{"formula": "B20 manganese monosilicide", "xc": "OFR2", "a-axis length [Å]": 4.482, "measured": "a = 4.56 Å (cubic)"}
{"formula": "antifluorite magnesium silicide", "xc": "DFT (r2SCAN)", "a-axis length [Å]": 6.338, "measured": "a = 6.35 Å (anti-fluorite, 298 K)"}